PET-MAD-S 1.6 (machine-learned potential) gives PdAu2Al6 (Immm) a V/N of 18 Å³/atom.
r2SCAN+D3(BJ) predicts that P2S3 (P21/c, monoclinic) has a V/N of 22 Å³/atom.
SOGGA predicts that Ga2Hf5O2Zr (Amm2, orthorhombic) has a V/N of 16 Å³/atom.
r²SCAN predicts that As3Ca2Cu4Ge (P-4m2, tetragonal) has a V/N of 17 Å³/atom.
PET-OMAD-S (machine-learned potential) predicts that AsBa2NZn (P21/m, monoclinic) has a V/N of 25 Å³/atom.
HSE06 gives As4FeSi4 (P1, triclinic) a V/N of 18 Å³/atom.
r²SCAN gives TaW4Zr (P63mc, hexagonal) a V/N of 18 Å³/atom.
PBEsol predicts that HfSc6Zr (Pmm2, orthorhombic) has a V/N of 23 Å³/atom.
MACE-MPA-0 (machine-learned potential) gives AuBaBiPtSb (P21/m, monoclinic) a V/N of 27 Å³/atom.
PET-OMat-S (machine-learned potential) gives C2Nb2Ta (R-3m, rhombohedral) a V/N of 13 Å³/atom.
r2SCAN+D3(BJ) predicts that LiH3SO (C2/m) has a V/N of 11 Å³/atom.
HSE06 predicts that Co2MnTi8W (C2/m, monoclinic) has a V/N of 15 Å³/atom.